[optB88-vdW on rev-vdW-DF2 geometries] pristine (0001) facet of Co, ordered monolayer of the carboxylic acid C7HF5O2 (R-COOH → RCOO* + ½ H2, R = pentafluorophenyl) (remark: not checked against measurements; a small difference, which magnifies errors): differential reaction energy per molecule from 2.72 to 3.17 molecules/nm² (negative = favorable) = -3.0 eV, differential reaction energy per molecule from 3.17 to 3.81 molecules/nm² (negative = favorable) = -2.3 eV
[BEEF-vdW on rev-vdW-DF2 geometries] bare hexagonal La₂O₃(0001), ordered monolayer of the carboxylic acid C11H5F17O2 (R-COOH → RCOO* + H*, R = 1H,1H,2H,2H-perfluorodecyl, H* on a surface anion) (remark: not checked against measurements; a small difference, which magnifies errors; at one density or more, includes a rearrangement of the surface): differential reaction energy per molecule from 2.49 to 2.99 molecules/nm² (negative = favorable) = -2.1 eV, differential reaction energy per molecule from 2.99 to 3.74 molecules/nm² (negative = favorable) = -3.6 eV
[optB88-vdW on rev-vdW-DF2 geometries] pristine AlN(101̄0), ordered monolayer of the alcohol C18H38O (R-OH → RO* + H*, R = octadecyl, H* on a surface anion) (remark: not checked against measurements; a small difference, which magnifies errors): differential reaction energy per molecule from 2.59 to 3.24 molecules/nm² (negative = favorable) = -5.3 eV, differential reaction energy per molecule from 3.24 to 4.32 molecules/nm² (negative = favorable) = -5.4 eV
[rev-vdW-DF2] pristine (111) facet of Pt, ordered monolayer of the carboxylic acid C5H10O2 (R-COOH → RCOO* + ½ H2, R = butyl) (remark: not checked against measurements; a small difference, which magnifies errors): differential reaction energy per molecule from 3.75 to 4.28 molecules/nm² (negative = favorable) = -1.2 eV, differential reaction energy per molecule from 4.28 to 5.00 molecules/nm² (negative = favorable) = 0.2 eV